crystal & space group & system & functional & workfunction [eV] \\
\hline
(10$\bar{2}$) V$_6$SiC$_3$ surface & P2$_1$/m & - & DFT-r2SCAN & 4.5 \\
(103) HfCuSiAs surface & P4/nmm & - & r²SCAN+rVV10 & 4.4 \\
TiCo2B4 & Immm & (112) surface, no spin & DFT-r2SCAN & 4.9 \\
Mg3RhSn & Cmcm & (110) surface & DFT-r2SCAN & 3.5 \\
(11$\bar{2}$6) BaCu$_4$As$_2$ surface & R$\bar{3}$m & - & DFT-r2SCAN & 3.5 \\
(132) MnFe$_5$Al$_6$ surface & Cmmm & - & DFT-r2SCAN & 4.7 \\
SrZr2N3 & Pnma & (101) surface & DFT-r2SCAN & 2.0 \\
(021) Hf$_3$S surface & Cmcm & - & DFT-r2SCAN & 3.4 \\
(10$\bar{1}$2) TiAuAl surface & P6$_3$/mmc & - & DFT-r2SCAN & 4.2 \\
(332) Nb$_4$ZnSi surface & P4/mcc & - & DFT-r2SCAN & 4.2 \\
(001) Er$_3$Zn$_7$Ga$_4$ surface & C2/m & - & DFT-r2SCAN & 4.2 \\
(10$\bar{1}$) NiOsSb$_6$ surface & C2/m & non-spin-polarized & DFT-PBEsol & 4.4 \\
(10$\bar{1}$1) Rh$_2$PtSn$_4$ surface & R$\bar{3}$m & - & DFT-r2SCAN & 4.4 \\
(310) W$_3$Re surface & Pm$\bar{3}$n & - & DFT-r2SCAN & 4.6 \\
Sc3GeSe2 & Immm & (010) surface & r²SCAN+rVV10 & 3.4 \\
(210) SrInBi surface & Pnma & - & r²SCAN+rVV10 & 3.5 \\